triclinic PtTeCl2 (P-1, #2) by rev-vdW-DF2 → mean electron effective mass 0.45 m_e
tetragonal ZrFe4Si2 (P42/mnm, #136), (1 0 0) face, 6.8 Å film by r2SCAN meta-GGA (remark: doubtful) → surface energy 2.3 J/m2